DFT results

* CaHF (space group F-43m), (110) surface, 11.5 Å film: r²SCAN (remark: doubtful: it includes the strain energy of another functional's geometry) specific surface energy 0.66 J/m2
* SnHfO$_{4}$ (space group C2/m), (100) surface plane, 10.5 Å thick film: r²SCAN specific surface energy 1.37 J/m2
* FeNi (space group R-3m), (10-10) surface plane, 3.6 Å thick film: LDA (remark: doubtful: it includes the strain energy of another functional's geometry) specific surface energy 3.13 J/m2
* GaInSb$_{2}$ (space group Cm), (010) surface plane, 5.8 Å thick film: GGA-PBE specific surface energy 0.16 J/m2
* Ni$_{3}$Hf (space group P6$_{3}$/mmc), (0001) surface plane, 8.6 Å thick film: r²SCAN (remark: doubtful: it includes the strain energy of another functional's geometry) specific surface energy 2.30 J/m2
* B$_{2}$NP (space group R3m), (11-20) surface plane, 13.0 Å thick film: PET-OMat-S (machine-learned potential) specific surface energy 0.30 J/m2
* B19 PdTi (space group Pmma), (100) surface plane, 11.5 Å thick film: SevenNet-l3i5 (machine-learned potential) specific surface energy 1.42 J/m2
* ditantalum pentoxide (Ta$_{2}$O$_{5}$) (space group Cmmm), (010) surface plane, 13.0 Å thick film: GGA-PBEsol specific surface energy 0.74 J/m2
* CuBiSeO (space group P4/nmm), (100) surface plane, 5.9 Å thick film: MACE-MPA-0 (machine-learned potential) specific surface energy 0.40 J/m2
* MoTi (space group Cmmm), (100) surface plane, 6.3 Å thick film: PET-MAD-S 1.6 (machine-learned potential) specific surface energy 2.72 J/m2
* Tl3Pb (space group P63/mmc), (0001) surface, 8.4 Å film: rev-vdW-DF2 (remark: doubtful: it includes the strain energy of another functional's geometry) specific surface energy 0.35 J/m2
* elemental manganese (Mn) (space group Fm-3m), (311) surface plane, 13.6 Å thick film: LDA (remark: doubtful: it includes the strain energy of another functional's geometry) specific surface energy 3.77 J/m2
* L11 CuPt, (10-10) surface plane, 6.2 Å thick film: GGA-PBEsol specific surface energy 2.15 J/m2
* Ga$_{2}$InAs$_{3}$ (space group Imm2), (100) surface plane, 10.2 Å thick film: PBE+D3(BJ) (remark: doubtful: it includes the strain energy of another functional's geometry) specific surface energy 0.74 J/m2
* half-Heusler zirconium nickel stannide (space group F-43m), (110) surface plane, 6.4 Å thick film: LDA specific surface energy 2.24 J/m2
* MoW (space group Cmmm), (010) surface plane, 6.7 Å thick film: EAM (force field) specific surface energy 2.38 J/m2
* molybdenum mononitride (MoN) (space group P6$_{3}$/mmc), (11-20) surface plane, 7.1 Å thick film: r²SCAN specific surface energy 2.58 J/m2
* Zn$_{2}$CaSb$_{2}$ (space group P-3m1), (10-11) surface plane, 10.4 Å thick film: GGA-PBE specific surface energy 0.28 J/m2
* Li2F (space group P-3m1), (11-20) surface, 5.8 Å film: SevenNet-0 (machine-learned potential) specific surface energy 0.32 J/m2
* Al$_{3}$Cu (space group Pm-3m), (111) surface plane, 9.0 Å thick film: r²SCAN specific surface energy 0.80 J/m2
* BaTeS2 (space group P-421m), (100) surface, 14.4 Å film: GGA-PBEsol specific surface energy 0.39 J/m2
* monoclinic GaAlO$_{3}$, (100) surface plane, 17.7 Å thick film: GGA-PBEsol specific surface energy 0.56 J/m2
* NbTaSb$_{2}$ (space group Imm2), (010) surface plane, 7.4 Å thick film: GGA-PBEsol specific surface energy 1.90 J/m2
* titanium(IV) oxide-II, (001) surface plane, 9.8 Å thick film: PBEsol+U (remark: doubtful: it includes the strain energy of another functional's geometry) specific surface energy 1.29 J/m2 [experimental value: TiO2 (rutile, P42/mnm): mean surface energy 2.2 J/m² (anhydrous surface)]